First-principles data

Within Boltzmann equation in r²SCAN, Cs$_{2}$ZnAlAs$_{2}$Br (#119) (temperature: 300) is found to have an orientation-averaged phonon thermal conductivity at room temperature from r²SCAN Boltzmann transport calculations of 1.49 W/(m·K), a smallest eigenvalue of the κ$_{L}$ tensor at room temperature (r2SCAN-BTE) of 0.66 W/(m·K), a κ$_{L}$,max/κ$_{L}$,min at room temperature (r2SCAN, BTE) of 2.91, a mode-averaged phonon linewidth normalized by frequency at room temperature with the r2SCAN meta-GGA of 2.5 % and a wave-like tunneling fraction of the lattice thermal conductivity at room temperature from the Boltzmann transport equation with r2SCAN of 6.76 %.
Within Boltzmann equation in r²SCAN, HoOs$_{3}$IrP$_{12}$ (#148) (temperature: 300) (remark: without scattering by electrons) is found to have an orientation-averaged phonon thermal conductivity at room temperature from r²SCAN Boltzmann transport calculations of 3.98 W/(m·K), a smallest eigenvalue of the κ$_{L}$ tensor at room temperature (r2SCAN-BTE) of 3.96 W/(m·K) and a κ$_{L}$,max/κ$_{L}$,min at room temperature (r2SCAN, BTE) of 1.01.
Experimentally, ZnO (P63mc) has a thermal conductivity of 60 W/(m K) (wurtzite, 300 K). wurtzite ZnO (P63mc) (temperature: 300) was studied in Boltzmann equation in r²SCAN, where its orientation-averaged phonon thermal conductivity at room temperature from r²SCAN Boltzmann transport calculations equals 48.05 W/(m·K), its smallest principal value of the lattice thermal conductivity tensor at room temperature calculated with the r²SCAN functional equals 45.5 W/(m·K), its κ$_{L}$,max/κ$_{L}$,min at room temperature (r2SCAN, BTE) equals 1.17, its average phonon linewidth-to-frequency ratio at room temperature from the Boltzmann transport equation with r2SCAN equals 0.78 % and its wave-like tunneling fraction of the lattice thermal conductivity at room temperature from the Boltzmann transport equation with r2SCAN equals 0.20 %.
Within Boltzmann equation in r²SCAN+rVV10, K$_{4}$GeTe$_{4}$ (#218) (temperature: 300) is found to have an orientation-averaged phonon thermal conductivity at room temperature from r²SCAN Boltzmann transport calculations of 0.53 W/(m·K), a smallest eigenvalue of the κ$_{L}$ tensor at room temperature (r2SCAN-BTE) of 0.53 W/(m·K), a κ$_{L}$,max/κ$_{L}$,min at room temperature (r2SCAN, BTE) of 1.00, an average frequency-normalised phonon broadening at room temperature from r2SCAN including dispersion interactions of 4.7 % and a relative coherence contribution to the lattice thermal conductivity at room temperature (dispersion-corrected r2SCAN) of 33 %.